Computed values

Task: estimate the HSE06 on r2SCAN geometries result for an O atom (bonded to 2 In and 1 Zn; 3.87 Å from the defect) at an O vacancy (charge 0; the missing O was bonded to 1 In, 1 Ga and 2 Zn; nearest metals Ga at 1.7 Å, In at 1.8 Å, Zn at 2.5 Å, Zn at 2.6 Å and Ga at 3.4 Å) in a-InGaZnO4 (cooling rate 270 K/ps) (remark: such values missed their lab check; a learned potential made the glass).
Answer: electric quadrupole coupling constant C_Q of the O-17 nucleus 5.93 MHz